{"compound": "Ti at the Σ3(112)[1-10] symmetric tilt GB in fcc Ir", "system": "substituting for Ir, 2.76 solute atoms per nm²", "method": "PBEsol with spin–orbit coupling + Landauer transport", "remark": "the same calculation in r2SCAN missed its lab check on pure metals' clean boundaries; the solute hardly binds there; the solute's site lies off the boundary plane; may not be converged", "segregation-induced change in GB specific resistance [fΩ m²]": 0.158, "Sharvin-corrected specific resistance [fΩ m²]": 0.760, "mean reflection coefficient for electrons [%]": 59.1, "Landauer–Büttiker conductance per unit area [×10¹⁵ S/m²]": 0.7776}